Relaxed structures from a DFT study of interstitial H in amorphous In-Y oxide (In:Y = 5:1)

They can include metastable forms and reference structures, such as a clean host or a free molecule. Learned potentials proposed many of the starting structures, and made any amorphous part.

A periodic cell (HIn50O90Y10, charge +1), relaxed in r2SCAN:
151
Lattice="12.6047 0 0 0 12.6047 0 0 0 12.6047" pbc="T T T"
In 1.775 7.962 0.141
O 3.931 8.307 0.086
In 10.649 8.673 0.134
O 4.5 11.825 0.136
O 8.904 1.857 0.31
In 10.56 3.273 0.35
In 2.139 4.267 0.294
In 8.071 5.964 0.579
O 4.248 4.778 0.871
O 7.292 11.97 0.905
O 0.961 0.445 0.956
O 7.411 4.027 0.953
In 4.978 6.853 1.141
O 8.962 7.874 1.087
In 7.597 9.739 1.088
O 1.655 6.115 1.155
In 3.594 10.193 1.23
O 10.06 5.126 1.294
In 12.139 5.901 1.326
O 11.77 10.044 1.265
O 4.249 1.581 1.353
In 5.62 3.191 1.606
O 9.91 12.454 2.046
O 5.62 9.829 2.062
O 6.785 6.758 2.175
O 1.908 8.995 2.16
In 11.942 0.63 2.28
O 10.874 2.474 2.304
O 1.985 3.374 2.282
Y 5.515 12.456 2.268
In 2.543 1.163 2.506
In 8.69 1.527 2.523
O 11.599 7.535 2.671
O 3.425 11.657 2.757
O 6.614 1.671 2.881
O 4.24 6.745 3.092
In 12.55 9.564 3.125
O 8.241 9.747 3.107
In 3.244 4.802 3.178
In 9.489 7.96 3.18
O 11.999 4.921 3.305
O 5.303 4.151 3.526
In 9.921 4.533 3.45
O 0.834 1.236 3.744
O 11.949 11.585 3.664
In 2.739 8.075 3.806
In 9.784 11.172 3.771
O 8.586 3.042 3.941
In 6.235 9.515 4.042
In 6.126 6.169 4.148
O 8.848 6.26 4.075
O 1.885 6.214 4.162
O 3.853 1.077 4.309
Y 0.423 3.318 4.424
O 10.612 9.347 4.353
In 12.426 6.652 4.529
O 6.057 11.58 4.46
O 9.061 0.305 4.612
In 6.531 2.98 4.835
O 0.816 8.623 4.816
O 4.073 9.283 4.837
O 2.564 3.753 4.983
Y 3.8 11.581 5.04
O 6.57 7.962 5.37
In 0.194 12.54 5.397
O 11.686 1.815 5.716
O 10.143 4.256 5.69
O 6.936 4.974 5.697
O 1.801 11.232 5.663
In 9.569 2.17 5.777
O 4.452 6.186 5.868
In 7.463 12.254 5.876
In 3.383 2.142 5.987
O 11.057 7.054 6.036
O 0.413 5.01 6.056
O 8.471 10.372 6.121
In 2.426 5.568 6.158
In 8.837 5.824 6.205
O 7.487 1.788 6.29
Y 10.458 9.241 6.58
O 5.119 3.001 6.684
In 4.419 8.12 6.675
In 1.146 9.55 6.747
O 11.826 11.137 6.682
O 1.506 1.511 6.801
O 4.106 0.001 7.183
O 2.377 7.785 7.197
In 7.379 8.951 7.219
O 5.496 9.816 7.211
O 8.944 7.619 7.369
In 11.75 5.739 7.501
Y 5.541 5.085 7.571
In 12.17 2.082 7.821
O 9.932 1.56 7.918
O 6.958 12.312 7.946
O 3.13 4.87 7.985
O 12.155 8.903 8.059
O 11.202 3.873 8.243
O 8.126 5.074 8.214
In 2.24 0.247 8.317
Y 5.777 1.83 8.545
O 1.745 10.819 8.454
In 5.123 11.34 8.555
O 4.802 7.091 8.72
In 11.943 11.099 8.827
In 8.763 0.179 8.934
O 9.809 10.874 8.851
In 9.293 3.454 8.973
O 0.124 0.459 9.111
O 0.624 6.007 9.146
O 3.494 1.695 9.242
In 2.673 6.649 9.159
O 5.355 3.885 9.401
O 10.755 6.155 9.397
O 7.393 8.488 9.378
O 0.686 2.997 9.562
In 2.695 3.555 9.555
In 8.737 6.683 9.581
O 7.799 2.162 9.695
Y 12.151 7.881 10.014
O 4.318 10.072 10.001
O 5.405 0.182 10.143
In 12.003 4.56 10.266
In 2.239 10.117 10.336
In 8.721 9.885 10.447
O 1.887 8.053 10.521
Y 5.437 8.26 10.588
O 9.95 8.222 10.723
O 12.465 10.166 10.66
O 10.509 3.12 10.836
O 8.207 12.014 10.776
O 3.044 5.207 10.866
O 2.1 12.434 11.014
Y 0.433 1.475 11.198
O 8.376 5.181 11.166
In 5.074 4.724 11.305
In 7.722 3.092 11.635
In 6.266 11.629 11.644
Y 4.013 1.186 11.681
O 2.343 2.605 11.697
O 6.803 9.606 11.726
H 2.364 11.988 11.842
O 5.643 2.748 11.915
O 6.018 6.494 11.879
O 11.377 0.226 12.002
O 12.269 7.408 12.315
O 12.495 4.208 12.407
O 1.954 10.188 12.428
O 9.366 10.303 12.488
In 0.108 11.244 12.508
In 9.368 12.399 12.568

A periodic cell (HIn50O90Y10, charge +1), relaxed in HSE06:
151
Lattice="12.6047 0 0 0 12.6047 0 0 0 12.6047" pbc="T T T"
O 3.903 8.322 0.149
In 10.634 8.672 0.13
O 4.524 11.834 0.141
In 1.766 7.97 0.155
O 8.915 1.861 0.291
In 2.127 4.25 0.302
In 10.56 3.281 0.357
In 8.086 5.962 0.63
O 7.424 4.02 0.942
O 4.227 4.756 0.887
O 7.301 11.974 0.895
O 0.958 0.419 0.962
O 1.63 6.102 1.124
In 4.949 6.824 1.124
O 8.967 7.883 1.11
In 7.604 9.763 1.084
In 3.599 10.203 1.228
O 10.069 5.126 1.317
In 12.134 5.906 1.334
O 11.769 10.023 1.263
O 4.26 1.582 1.363
In 5.632 3.194 1.589
O 9.914 12.466 2.032
O 5.638 9.861 2.065
O 6.756 6.725 2.155
O 1.901 9.002 2.172
In 11.948 0.633 2.273
O 10.887 2.458 2.276
O 1.993 3.374 2.297
Y 5.528 12.457 2.255
In 2.55 1.161 2.51
In 8.698 1.541 2.483
O 11.607 7.522 2.696
O 3.442 11.664 2.75
O 6.632 1.671 2.86
O 4.23 6.736 3.088
In 12.549 9.552 3.124
O 8.249 9.756 3.1
In 3.255 4.795 3.182
In 9.498 7.972 3.189
O 12.008 4.91 3.323
O 5.316 4.143 3.52
In 9.941 4.542 3.472
O 11.953 11.581 3.643
O 0.83 1.235 3.738
In 9.793 11.176 3.738
In 2.74 8.08 3.807
O 8.62 3.034 3.911
In 6.231 9.537 4.034
In 6.101 6.18 4.143
O 8.886 6.268 4.078
O 1.893 6.223 4.169
O 3.813 1.074 4.326
O 10.608 9.358 4.349
Y 0.455 3.315 4.428
In 12.44 6.649 4.538
O 6.048 11.584 4.481
O 9.084 0.279 4.617
In 6.566 2.994 4.816
O 0.821 8.636 4.817
O 4.059 9.285 4.853
O 2.581 3.768 4.987
Y 3.786 11.588 5.028
O 6.566 7.974 5.323
In 0.179 12.525 5.38
O 11.704 1.803 5.731
O 10.11 4.242 5.706
O 6.921 4.988 5.684
O 1.797 11.255 5.681
In 9.588 2.147 5.751
O 4.44 6.204 5.885
In 7.479 12.252 5.871
In 3.39 2.159 5.99
O 0.421 5.002 6.058
O 11.107 7.056 6.057
O 7.517 1.788 6.232
In 2.421 5.576 6.162
In 8.82 5.815 6.202
O 8.474 10.373 6.156
Y 10.466 9.229 6.57
O 5.131 2.981 6.691
In 4.39 8.128 6.694
O 11.837 11.125 6.679
O 1.532 1.555 6.834
In 1.137 9.559 6.75
O 2.362 7.788 7.209
In 7.385 8.929 7.192
O 4.096 12.568 7.194
O 8.943 7.614 7.311
O 5.511 9.765 7.267
In 11.764 5.728 7.509
Y 5.509 5.071 7.56
In 12.174 2.068 7.832
O 9.924 1.554 7.913
O 6.951 12.337 7.931
O 3.102 4.855 7.986
O 12.147 8.919 8.069
O 11.217 3.86 8.25
O 8.147 5.084 8.217
In 2.246 0.231 8.294
O 1.754 10.81 8.46
Y 5.755 1.841 8.582
In 5.134 11.337 8.553
O 4.772 7.077 8.723
In 11.945 11.093 8.826
In 8.745 0.184 8.932
In 9.28 3.438 8.903
O 9.821 10.91 8.881
O 0.141 0.446 9.097
O 0.612 5.994 9.163
In 2.661 6.63 9.174
O 3.476 1.696 9.254
O 5.367 3.894 9.382
O 10.756 6.166 9.389
O 7.434 8.467 9.371
In 2.639 3.536 9.544
O 0.64 2.977 9.626
In 8.747 6.676 9.604
O 7.79 2.179 9.681
Y 12.156 7.882 10.017
O 4.323 10.067 9.993
O 5.409 0.174 10.148
In 11.956 4.552 10.275
In 2.25 10.098 10.333
In 8.736 9.891 10.444
O 1.889 8.042 10.533
Y 5.469 8.266 10.548
O 9.973 8.242 10.722
O 12.488 10.171 10.654
O 8.211 12.019 10.774
O 10.331 3.275 10.852
O 3.018 5.154 10.852
O 2.152 12.427 11.023
Y 0.502 1.41 11.213
O 8.283 5.295 11.212
In 5.049 4.711 11.277
In 7.761 3.142 11.609
In 6.278 11.631 11.644
Y 4.032 1.188 11.694
O 2.347 2.579 11.732
O 6.815 9.614 11.717
O 5.881 6.507 11.837
H 2.379 11.947 11.839
O 5.665 2.767 11.898
O 11.397 0.219 11.988
O 12.261 7.422 12.33
O 12.464 4.199 12.399
O 1.96 10.199 12.425
O 9.368 10.312 12.483
In 0.102 11.219 12.513
In 9.382 12.407 12.553

A periodic cell (HIn50O90Y10, charge +1), relaxed in r2SCAN:
151
Lattice="12.6047 0 0 0 12.6047 0 0 0 12.6047" pbc="T T T"
In 1.793 8.005 0.104
O 3.949 8.334 0.105
In 10.656 8.716 0.113
O 4.525 11.826 0.222
O 8.881 1.866 0.281
In 10.562 3.28 0.312
In 2.125 4.306 0.31
In 8.076 5.98 0.555
O 1.055 0.476 0.894
O 7.405 4.042 0.935
O 4.254 4.763 0.853
O 7.273 11.953 0.883
O 1.657 6.167 1.137
In 4.96 6.838 1.139
O 8.972 7.9 1.07
In 7.595 9.744 1.098
O 10.055 5.137 1.269
In 12.138 5.932 1.311
O 11.769 10.06 1.276
In 3.567 10.217 1.292
O 4.252 1.595 1.549
In 5.645 3.211 1.64
O 9.897 12.475 2.02
O 6.786 6.766 2.148
O 5.611 9.856 2.091
In 11.957 0.655 2.188
O 1.909 9.02 2.173
O 10.843 2.482 2.265
O 2.012 3.392 2.295
Y 5.571 12.417 2.327
In 8.698 1.547 2.512
In 2.562 1.198 2.703
O 11.594 7.54 2.667
O 3.444 11.711 2.803
O 6.624 1.667 2.891
O 4.24 6.722 3.093
In 12.555 9.576 3.142
O 8.236 9.76 3.112
In 9.49 7.969 3.164
In 3.251 4.768 3.26
O 11.999 4.914 3.288
In 9.915 4.53 3.417
O 5.311 4.16 3.535
O 11.95 11.61 3.613
O 0.757 1.269 3.72
In 9.802 11.196 3.724
In 2.724 8.044 3.794
O 8.561 3.053 3.939
O 8.849 6.261 4.046
In 6.16 6.17 4.128
In 6.222 9.512 4.062
O 1.881 6.183 4.169
O 10.604 9.366 4.338
O 3.76 1.105 4.524
Y 0.364 3.322 4.485
In 12.408 6.633 4.522
O 6.039 11.573 4.502
O 9.037 0.291 4.609
O 0.79 8.571 4.81
O 4.064 9.257 4.819
In 6.512 2.984 4.856
O 2.52 3.715 5.07
Y 3.752 11.569 5.082
O 6.604 7.939 5.344
In 0.166 12.531 5.392
O 1.728 11.135 5.54
O 10.162 4.244 5.646
O 11.615 1.81 5.689
O 6.964 4.996 5.695
In 9.533 2.176 5.765
O 4.457 6.166 5.846
In 7.472 12.23 5.893
O 11.021 7.037 6.019
O 0.393 5.042 6.083
In 3.314 2.175 6.241
In 2.411 5.579 6.18
In 8.874 5.814 6.185
O 8.45 10.359 6.19
O 7.462 1.757 6.312
O 5.182 3.081 6.628
In 4.391 8.092 6.635
Y 10.443 9.235 6.553
In 1.116 9.525 6.739
O 11.788 11.109 6.672
O 1.347 1.343 6.764
O 5.521 9.743 7.142
O 2.357 7.766 7.173
In 7.383 8.874 7.221
O 4.011 12.41 7.213
O 8.963 7.588 7.398
In 11.753 5.785 7.534
Y 5.562 5.128 7.569
In 12.107 2.054 7.806
O 9.878 1.59 7.917
O 3.161 4.943 8
O 6.902 12.347 7.991
O 12.106 8.871 8.051
O 11.211 3.888 8.235
O 8.141 5.069 8.209
In 2.16 0.219 8.374
Y 5.809 1.905 8.434
O 1.689 10.753 8.442
In 5.161 11.249 8.447
O 3.455 1.963 8.518
O 4.805 7.153 8.707
In 11.915 11.061 8.826
O 9.776 10.928 8.919
In 8.742 0.203 8.96
In 9.3 3.473 9.001
O 12.574 0.437 9.112
O 0.648 6.029 9.181
In 2.681 6.702 9.169
O 5.391 3.898 9.416
O 10.783 6.16 9.432
O 7.377 8.472 9.387
O 0.708 2.963 9.537
In 2.708 3.583 9.537
In 8.759 6.68 9.583
O 7.777 2.16 9.702
Y 12.183 7.914 10.031
H 4.164 0.057 10.112
O 4.472 10.23 10.106
O 5.117 0.321 10.15
In 12.04 4.541 10.258
In 8.682 9.88 10.45
In 2.31 10.32 10.393
O 1.965 8.184 10.489
O 2.361 0.004 10.576
Y 5.421 8.239 10.611
O 9.955 8.243 10.709
O 12.459 10.209 10.697
O 10.519 3.13 10.817
O 8.032 12.017 10.759
O 3.049 5.238 10.862
Y 0.508 1.38 11.118
O 8.372 5.169 11.153
In 5.055 4.693 11.33
O 2.355 2.663 11.644
In 7.668 3.082 11.634
In 6.162 11.555 11.634
O 6.799 9.56 11.755
O 6.006 6.479 11.873
O 5.587 2.687 11.979
O 11.392 0.268 12.094
Y 3.867 1.19 12.055
O 12.285 7.453 12.307
O 12.5 4.256 12.409
O 1.977 10.222 12.45
O 9.358 10.336 12.455
In 0.15 11.261 12.549
In 9.327 12.416 12.546

A periodic cell (HIn50O90Y10, charge +1), relaxed in HSE06:
151
Lattice="12.6047 0 0 0 12.6047 0 0 0 12.6047" pbc="T T T"
In 1.784 8.015 0.115
In 10.638 8.708 0.109
O 3.921 8.354 0.162
O 4.54 11.843 0.217
O 8.897 1.87 0.264
In 10.57 3.292 0.324
In 2.118 4.288 0.316
In 8.09 5.977 0.608
O 0.987 0.441 0.873
O 7.422 4.035 0.933
O 4.242 4.745 0.856
O 7.282 11.956 0.874
O 1.64 6.156 1.108
In 4.931 6.818 1.124
O 8.974 7.905 1.093
In 7.602 9.765 1.094
O 10.067 5.136 1.297
In 12.138 5.936 1.32
O 11.753 10.037 1.283
In 3.56 10.238 1.283
O 4.264 1.602 1.546
In 5.659 3.221 1.629
O 9.912 12.487 2.001
O 6.755 6.735 2.132
O 5.622 9.894 2.093
In 11.971 0.657 2.212
O 10.862 2.467 2.242
O 1.906 9.033 2.19
O 2.032 3.395 2.311
Y 5.586 12.419 2.314
In 8.709 1.561 2.473
In 2.593 1.218 2.727
O 11.604 7.525 2.692
O 3.458 11.731 2.795
O 6.644 1.668 2.867
O 4.23 6.715 3.089
In 12.553 9.568 3.143
O 8.245 9.769 3.102
In 9.502 7.981 3.173
In 3.261 4.768 3.273
O 12.008 4.902 3.313
In 9.933 4.541 3.443
O 5.321 4.154 3.533
O 11.958 11.61 3.615
O 0.777 1.269 3.719
In 9.814 11.2 3.691
In 2.725 8.051 3.797
O 8.594 3.046 3.914
In 6.216 9.53 4.049
In 6.134 6.184 4.125
O 8.885 6.272 4.052
O 1.892 6.192 4.181
O 10.601 9.378 4.334
O 3.744 1.106 4.546
Y 0.395 3.32 4.497
In 12.421 6.632 4.533
O 6.035 11.576 4.516
O 9.055 0.267 4.605
O 0.794 8.58 4.812
O 4.056 9.257 4.833
In 6.54 3.002 4.851
O 2.537 3.724 5.084
Y 3.743 11.574 5.072
O 6.605 7.957 5.3
In 0.174 12.524 5.396
O 1.734 11.143 5.56
O 11.63 1.808 5.694
In 9.55 2.156 5.739
O 10.124 4.237 5.672
O 6.948 5.014 5.684
O 4.445 6.187 5.863
In 7.488 12.231 5.883
O 11.063 7.037 6.04
O 0.4 5.031 6.085
In 2.405 5.588 6.189
In 8.855 5.812 6.185
O 8.456 10.367 6.224
O 7.492 1.758 6.263
In 3.322 2.183 6.253
Y 10.452 9.224 6.545
O 5.199 3.065 6.635
In 4.361 8.1 6.657
In 1.107 9.53 6.747
O 11.803 11.099 6.675
O 1.355 1.349 6.773
O 2.341 7.763 7.184
In 7.388 8.864 7.196
O 5.527 9.698 7.195
O 3.999 12.383 7.213
O 8.958 7.588 7.349
In 11.759 5.765 7.539
Y 5.529 5.12 7.562
In 12.109 2.031 7.813
O 9.875 1.576 7.912
O 3.135 4.929 8.003
O 6.892 12.369 7.973
O 12.096 8.884 8.061
O 11.229 3.866 8.242
O 8.163 5.077 8.215
In 2.168 0.194 8.358
In 5.169 11.252 8.437
Y 5.796 1.924 8.467
O 3.446 1.965 8.522
O 1.702 10.736 8.45
O 4.777 7.138 8.714
In 11.91 11.053 8.83
In 9.294 3.455 8.935
O 9.782 10.956 8.946
In 8.724 0.204 8.958
O 12.602 0.417 9.089
O 0.635 6.015 9.194
In 2.669 6.683 9.187
O 5.406 3.91 9.398
O 10.781 6.165 9.417
O 7.409 8.457 9.38
In 2.651 3.566 9.528
O 0.667 2.941 9.597
In 8.766 6.675 9.601
O 7.777 2.177 9.694
Y 12.185 7.911 10.033
H 4.17 0.045 10.121
O 4.476 10.228 10.09
O 5.12 0.315 10.154
In 12.003 4.534 10.268
In 8.694 9.882 10.446
In 2.316 10.305 10.397
O 1.967 8.169 10.504
Y 5.45 8.248 10.577
O 2.397 12.6 10.56
O 9.97 8.254 10.708
O 12.472 10.196 10.684
O 10.372 3.272 10.836
O 3.023 5.183 10.849
O 8.027 12.014 10.754
Y 0.565 1.304 11.12
O 8.288 5.276 11.2
In 5.034 4.689 11.305
In 7.713 3.13 11.617
In 6.171 11.551 11.637
O 2.357 2.63 11.677
O 5.882 6.494 11.838
O 6.807 9.564 11.753
O 11.379 0.225 11.983
Y 3.914 1.211 12.048
O 5.617 2.714 11.96
O 12.276 7.466 12.32
O 12.478 4.258 12.408
O 1.961 10.229 12.449
O 9.355 10.338 12.45
In 0.109 11.231 12.543
In 9.341 12.421 12.524

A periodic cell (HIn50O90Y10, charge -1), relaxed in r2SCAN:
151
Lattice="12.6047 0 0 0 12.6047 0 0 0 12.6047" pbc="T T T"
O 3.994 8.234 0.042
In 9.393 12.379 0.008
In 1.82 7.938 0.119
O 4.551 11.76 0.131
In 10.707 8.72 0.168
O 8.872 1.824 0.331
In 10.492 3.299 0.254
In 2.097 4.238 0.352
In 8.029 5.958 0.724
O 7.228 4.06 0.779
O 4.226 4.716 0.872
O 7.291 11.945 0.865
O 1.05 0.392 1.043
O 8.986 7.861 1.092
In 7.626 9.727 1.066
O 1.708 6.121 1.203
In 4.958 6.77 1.151
In 3.592 10.18 1.239
O 9.983 5.114 1.301
O 11.847 10.071 1.283
O 4.176 1.52 1.372
In 12.153 5.935 1.352
In 5.548 3.119 1.608
O 5.62 9.785 1.959
O 9.866 12.412 2.101
In 11.91 0.597 2.235
O 10.839 2.464 2.243
O 6.751 6.769 2.246
O 1.913 8.98 2.163
Y 5.516 12.434 2.221
O 1.959 3.358 2.344
In 2.529 1.084 2.581
In 8.708 1.528 2.559
O 11.594 7.531 2.705
O 6.605 1.656 2.844
O 3.477 11.613 2.792
O 4.198 6.694 3.089
O 8.221 9.744 3.103
In 3.215 4.76 3.242
In 9.483 7.981 3.197
In 12.539 9.582 3.169
O 11.996 4.922 3.314
O 5.277 4.131 3.523
In 9.92 4.536 3.455
O 11.907 11.593 3.698
O 0.791 1.233 3.754
In 2.681 8.017 3.796
O 8.52 3.101 3.913
In 6.153 9.503 3.918
In 9.742 11.178 3.889
O 8.875 6.275 4.086
O 1.858 6.158 4.22
In 6.068 6.172 4.189
O 3.817 1.035 4.386
Y 0.423 3.309 4.438
O 10.608 9.327 4.394
O 6.065 11.578 4.383
O 9.061 0.422 4.584
In 12.38 6.62 4.596
O 4.043 9.235 4.747
O 0.773 8.561 4.833
In 6.503 3.033 4.857
O 2.556 3.702 5.071
Y 3.837 11.53 5.117
O 6.518 8.016 5.289
In 0.228 12.536 5.416
O 1.794 11.142 5.507
O 11.688 1.835 5.714
O 10.155 4.271 5.658
O 6.944 5.014 5.705
In 9.561 2.23 5.787
In 7.412 12.379 5.788
O 4.463 6.182 5.875
O 8.573 10.582 5.95
In 3.373 2.071 6.098
O 0.399 5.007 6.123
O 11.007 7.009 6.135
In 2.433 5.535 6.218
In 8.864 5.885 6.238
O 7.459 1.843 6.286
In 4.417 8.134 6.644
Y 10.455 9.23 6.636
O 5.107 3.035 6.714
In 1.144 9.552 6.734
O 11.875 11.092 6.666
O 1.485 1.403 6.861
In 7.323 9.222 6.913
O 5.354 9.984 6.951
O 4.056 0.049 7.241
O 2.389 7.773 7.183
O 8.77 7.806 7.218
Y 5.618 5.117 7.616
In 11.754 5.73 7.606
In 12.135 2.088 7.807
O 9.892 1.565 7.874
O 6.945 12.274 7.869
O 3.219 4.915 8.041
O 12.162 8.858 8.065
O 8.216 5.029 8.157
O 11.155 3.864 8.313
O 1.737 10.814 8.395
In 2.206 0.296 8.536
In 5.121 11.315 8.531
Y 5.762 1.833 8.574
O 4.87 7.173 8.705
O 9.842 10.849 8.775
In 11.98 11.068 8.821
In 8.759 0.121 8.861
O 12.547 0.462 9.081
In 9.262 3.387 9.062
H 7.546 8.248 9.121
O 7.186 9.175 9.102
O 3.582 1.819 9.247
O 0.678 5.987 9.178
In 2.718 6.702 9.167
O 0.752 2.981 9.445
O 5.589 3.938 9.449
In 2.693 3.611 9.611
O 10.796 6.123 9.56
O 7.794 1.982 9.663
In 8.701 6.353 9.917
O 4.34 10.028 9.97
O 5.373 0.129 10.131
Y 12.209 7.894 10.056
In 12.054 4.497 10.301
In 8.819 9.914 10.447
In 2.268 10.256 10.357
O 1.944 8.115 10.503
Y 5.41 8.249 10.664
O 12.542 10.2 10.671
O 2.072 12.469 10.717
O 10.121 8.367 10.754
O 8.268 11.997 10.764
O 11.023 2.701 10.917
O 3.13 5.254 10.884
O 8.855 4.399 11.01
Y 0.33 1.437 11.125
In 5.116 4.646 11.366
In 7.574 2.82 11.628
In 6.295 11.593 11.598
Y 3.813 1.012 11.677
O 2.246 2.619 11.699
O 6.863 9.547 11.691
O 5.513 2.591 11.903
O 6.149 6.407 11.944
O 11.434 0.155 12.205
O 12.327 7.438 12.359
O 2.025 10.116 12.44
O 12.467 4.378 12.469
O 9.372 10.304 12.538
In 0.28 11.253 12.543

A periodic cell (HIn50O90Y10, charge -1), relaxed in HSE06:
151
Lattice="12.6047 0 0 0 12.6047 0 0 0 12.6047" pbc="T T T"
O 3.964 8.289 0.144
O 4.567 11.784 0.127
In 1.823 7.958 0.154
In 10.684 8.736 0.159
O 8.873 1.839 0.344
In 10.537 3.294 0.325
In 2.064 4.245 0.347
O 7.09 4.175 0.513
In 8.082 6.038 0.58
O 7.304 11.966 0.844
O 4.192 4.681 0.89
O 1.032 0.355 1.053
In 4.942 6.734 1.103
In 7.644 9.776 1.065
O 1.713 6.139 1.216
O 9.016 7.956 1.177
In 3.607 10.193 1.229
O 11.816 10.044 1.328
O 4.183 1.543 1.375
O 9.952 5.09 1.358
In 12.159 5.975 1.403
In 5.584 3.137 1.57
O 5.652 9.852 1.958
O 6.755 6.692 2.148
O 9.877 12.404 2.091
O 1.894 9.013 2.204
Y 5.525 12.46 2.19
In 11.922 0.569 2.254
O 10.871 2.411 2.255
O 1.948 3.382 2.362
In 2.525 1.099 2.557
In 8.742 1.53 2.551
O 6.642 1.68 2.764
O 11.595 7.511 2.785
O 3.492 11.631 2.767
O 4.221 6.697 3.075
O 8.214 9.795 3.12
In 3.241 4.769 3.229
In 9.478 8.021 3.234
In 12.536 9.566 3.203
O 11.952 4.919 3.377
O 5.322 4.145 3.508
In 9.877 4.62 3.517
O 11.903 11.588 3.719
O 0.798 1.224 3.754
In 2.691 8.012 3.789
O 8.54 3.119 3.886
In 6.138 9.553 3.907
In 9.745 11.187 3.883
O 1.866 6.163 4.22
In 6.101 6.203 4.151
O 8.847 6.342 4.154
O 3.772 1.046 4.374
Y 0.46 3.309 4.405
O 10.599 9.344 4.425
O 6.034 11.608 4.406
O 9.061 0.427 4.564
In 12.382 6.618 4.654
O 4.031 9.246 4.761
In 6.528 3.095 4.87
O 0.771 8.551 4.863
O 2.572 3.72 5.064
Y 3.789 11.553 5.061
O 6.527 8.051 5.232
In 0.228 12.538 5.425
O 1.775 11.136 5.513
O 11.696 1.864 5.719
In 9.576 2.222 5.744
O 6.927 5.063 5.738
O 10.032 4.294 5.75
In 7.405 12.408 5.767
O 4.449 6.204 5.866
O 8.571 10.623 5.961
In 3.363 2.078 6.083
O 0.395 5.005 6.128
O 7.477 1.866 6.236
In 2.427 5.542 6.211
O 11.015 6.994 6.215
In 8.83 5.949 6.314
O 5.101 3.023 6.702
In 4.382 8.13 6.653
Y 10.469 9.252 6.656
O 11.875 11.1 6.682
In 1.139 9.549 6.751
O 1.486 1.398 6.852
In 7.311 9.263 6.865
O 5.371 9.917 7.029
O 4.026 0.028 7.217
O 2.374 7.767 7.198
O 8.757 7.881 7.206
Y 5.551 5.127 7.618
In 11.767 5.686 7.651
O 9.86 1.565 7.839
In 12.115 2.075 7.817
O 6.925 12.26 7.832
O 3.194 4.903 8.032
O 12.153 8.876 8.092
O 8.201 5.234 8.312
O 11.121 3.838 8.363
O 1.739 10.795 8.396
In 2.189 0.276 8.513
In 5.08 11.338 8.511
Y 5.705 1.842 8.588
O 4.832 7.155 8.685
In 8.726 0.122 8.833
H 7.89 8.178 8.785
O 9.827 10.866 8.781
In 11.973 11.049 8.838
In 9.135 3.412 8.869
O 12.546 0.436 9.056
O 7.329 8.897 9.147
O 3.552 1.816 9.233
O 0.678 5.965 9.183
In 2.708 6.673 9.19
O 0.732 2.949 9.429
O 5.59 3.936 9.425
O 7.745 1.97 9.571
In 2.647 3.59 9.593
O 10.853 6.088 9.665
O 4.329 10.026 9.931
O 5.368 0.113 10.109
Y 12.233 7.879 10.081
In 12.034 4.42 10.348
In 8.877 6.188 10.352
In 8.812 9.922 10.443
In 2.267 10.243 10.36
O 1.96 8.094 10.527
Y 5.441 8.272 10.591
O 10.127 8.38 10.728
O 12.563 10.181 10.671
O 8.271 12.026 10.75
O 2.13 12.438 10.669
O 9.053 4.094 10.896
O 3.092 5.174 10.877
Y 0.372 1.341 11.135
O 11.24 2.626 11.126
In 5.098 4.585 11.361
In 7.594 2.757 11.571
In 6.305 11.626 11.593
Y 3.811 1.012 11.669
O 2.216 2.588 11.732
O 6.862 9.594 11.666
O 5.521 2.516 11.831
O 5.86 6.456 11.787
O 11.447 0.054 12.161
O 12.326 7.495 12.402
O 2.022 10.127 12.447
O 12.463 4.494 12.518
O 9.37 10.325 12.503
In 0.256 11.187 12.581
In 9.414 12.395 12.599
